First-principles data

compound	space group	case	theory	result
La3CoAl3Sn2	P31m	Sn_{Al}[0] center, calculated in a cell of 27 atoms	DFT (LDA)	density of states within about 0.4 eV of the Fermi energy 0.546 states/eV per atom; DOS spin polarization near EF 1.74 %; cell spin magnetic moment 1.051 μ_B; largest on-site spin moment 0.448 μ_B
Bi2Pd	Fm-3m	Pd_{Bi}[0] center, calculated in a cell of 24 atoms	optB88-vdW	density of states within about 0.4 eV of the Fermi energy 0.542 states/eV per atom
MoSi2C3	P63mc	Cu_{i}[0] center, calculated in a cell of 48 atoms	DFT-HSE06	density of states within about 0.4 eV of the Fermi energy 0.239 states/eV per atom
La2Ir4CuSi3	P-4m2	-	DFT-r2SCAN	density of states within about 0.4 eV of the Fermi energy 0.483 states/eV per atom
Ni5AgIn9	P31m	-	WC	density of states within about 0.4 eV of the Fermi energy 0.320 states/eV per atom
SrCu2O3	Cmmm	Au substituting for Cu, 1 in 12	DFT-r2SCAN	density of states within about 0.4 eV of the Fermi energy 0.292 states/eV per atom
IrCo2Ga	F-43m	Mn_{Co} center (next to 4 Co and 4 Ir), 1 out of 16	DFT-PBEsol	density of states within about 0.4 eV of the Fermi energy 1.019 states/eV per atom; DOS spin polarization near EF -56.10 %; largest on-site spin moment 3.111 μ_B
Ba2SrCa	P4mm	Mg_{Ba} center (next to 8 Ba, 4 Ca and 2 Sr), 1 out of 16	BEEF-vdW	density of states within about 0.4 eV of the Fermi energy 1.449 states/eV per atom